DFT results

* bare α-Al2O3(0001), reaction Al* + 3 HCl(g) + NMe3(g) → Al vacancy holding 3 H + AlCl3(NMe3)(g) at a top Al atom (originally bonded to 3 O), 1.37 nm² cell: HSE06-D3(BJ)//r2SCAN+rVV10 (remark: not checked against measurements) ΔE_overall per atom removed -3.12 eV
* bulk solid AlF3 (R-3c), etch reaction AlF3(s) + PEt3(g) → AlF3(PEt3)(g): r2SCAN+rVV10 ΔE_overall per atom removed 1.64 eV
* fluorinated m-HfO2(-111) with 18.3 F/nm², reaction Hf* + 4 F* + Htfac(g) → Hf vacancy + HfF3(tfac)(g) + HF(g) (tfac = trifluoroacetylacetonate) at a top Hf atom (originally bonded to 6 F; already out on the surface, 6.3 Å from its lattice site), in a rebuilt form of the surface, 1.31 nm² cell: RPBE//r2SCAN+rVV10 (remark: r2SCAN+rVV10 missed its lab check on which materials etch; the surface has many rebuilt forms, and lower ones may exist; the surface is metastable, as it has a lower form) ΔE_overall per atom removed 1.07 eV
* bulk SnF4 (I4/mmm), etch reaction SnF4(s) + N2H4(g) → SnF4(N2H4)(g): RPBE//r2SCAN+rVV10 (remark: only r2SCAN+rVV10 has a lab check's verdict) ΔE_overall per atom removed -0.65 eV